DFT results

Y2Re3Ru (Cmcm) | r2SCAN | net spin moment: 0.0 μB/atom
I-Cu2WS4 | r2SCAN | net spin moment: 0.0 μB/atom
SrPd2GaAl (I4mm) | r2SCAN | net spin moment: 0.0 μB/atom
Fe2F7 (Imma) | PBE+U | net spin moment: 0.1 μB/atom
NaReO4 (P3121) | r2SCAN | net spin moment: 0.0 μB/atom
MnPoBr6 (C2) | r2SCAN+U+rVV10 (remark: the magnetic order is undecided) | net spin moment: 0.0 μB/atom
CsTmCdTe3 (Cmcm) | PBE (remark: 4f moments left out) | net spin moment: 0.0 μB/atom
LiCr(BF4)F2 (P-1) | r2SCAN+U | net spin moment: 0.0 μB/atom
CaGdZr3N5 (R3m) | r2SCAN (remark: the magnetic order is undecided) | net spin moment: 0.7 μB/atom
LiMgP (P-43m) | HSEsol | net spin moment: 0.0 μB/atom
Ag2Cu7O8 (C2/m) | r2SCAN (remark: the magnetic order is undecided) | net spin moment: 0.0 μB/atom
Li5AuBi2 (I-42d) | r2SCAN+rVV10 | net spin moment: 0.0 μB/atom
PrNiGe (P63/mmc) | PBE (remark: 4f moments left out) | net spin moment: 0.0 μB/atom
EuLuAgTe3 (Cmcm) | r2SCAN+rVV10 (remark: the magnetic order is undecided) | net spin moment: 1.2 μB/atom
K(ClO3)(O2) (Cm) | r2SCAN | net spin moment: 0.0 μB/atom
CoBC4N4 (P42/mcm) | r2SCAN | net spin moment: 0.0 μB/atom
MgSnO2(OH)2 (P21/c) | r2SCAN+rVV10 | net spin moment: 0.0 μB/atom
NaLiRu2O6 (R-3) | r2SCAN | net spin moment: 0.0 μB/atom
Al2VO3(OH)3 (P212121) | r2SCAN+U+rVV10 (remark: the magnetic order is undecided) | net spin moment: 0.0 μB/atom
elpasolite Cs2NaInCl6 | HSEsol | net spin moment: 0.0 μB/atom
Li9Cr2N7 (C2) | r2SCAN | net spin moment: 0.0 μB/atom
Rb3As2Br9 (P-3m1) | r2SCAN+rVV10 | net spin moment: 0.0 μB/atom
ReAlSi (Fdd2) | r2SCAN | net spin moment: 0.0 μB/atom
KNaCdTe2 (P2/m) | r2SCAN | net spin moment: 0.0 μB/atom
SrLaNi2O6 (R32) | r2SCAN | net spin moment: 0.1 μB/atom
Y2RuIrGa2 (P21/m) | PBE | net spin moment: 0.0 μB/atom
KNiCoF6 (Pmmm) | r2SCAN+U | net spin moment: 0.0 μB/atom
Hf3GeB4 (P-6m2) | PBE | net spin moment: 0.0 μB/atom
KCuF4 (P-62m) | r2SCAN | net spin moment: 0.0 μB/atom
CuBr2Cl4 (C2/m) | PBE | net spin moment: 0.0 μB/atom
PaOsB4 (Cmmm) | r2SCAN | net spin moment: 0.0 μB/atom
ZrNbO4F (P2221) | r2SCAN | net spin moment: 0.0 μB/atom